Calculated properties

1. AlGeTe3 (P-31m): r2SCAN+rVV10 shear elastic modulus 17 GPa, elastic modulus 42 GPa
2. MnPd4 (I4/m), double counting: fixed, kelvin: 600: r2SCAN+DMFT at 600 K with a fixed double counting smaller of the magnetic-ion shares of the valence and conduction band edge states in DMFT, taken as 0 when no gap exists or a wide band sets it 0.00 %
3. ordered Mg0.75Zn0.25S (P-43m), (1 1 0) surface: r²SCAN E_surf 0.6 J m⁻²
4. Sr2BeO3 (Cmce), (0 2 1) surface: r²SCAN E_surf 0.8 J m⁻²
5. BaSr2O3 (Immm): r²SCAN density ρ 5.34 g/cm³, E_compound − E_competing phases 31 meV/atom
6. Ca2CrO4 (Pna2_1): r2SCAN+U (remark: the magnetic order is undecided) maximum local magnetic moment 1.55 Bohr magnetons, μ0M 0.00 T, E(lowest non-FM order) − E(FM) -2 meV per magnetic atom
7. ordered PbZr0.4Ti0.6O3 (Pmm2): GGA-PBEsol ΔEf -2.4 eV per atom
8. Mn5Ga2B2 (Cmce): r²SCAN bulk modulus 124 GPa